aqueous conversion of [Fe(C6H9N3O2)(OH)(H2O)3]²⁺ (octahedral, sextet, ligand bound by 1 carboxyl O and 1 ring N, protonated at amine N and ring N) to [Fe(C6H8N3O2)(H2O)3]²⁺ (octahedral, sextet, ligand bound by 1 amine N, 1 carboxyl O and 1 ring N, protonated at ring N), balanced by liquid water; ligand, in any protonation state: L-histidinate by r²SCAN-D4/SMD//B3LYP-D4 with no outer waters (remark: not checked against measurements) → standard Gibbs energy change at 25 °C 9.7 kJ/mol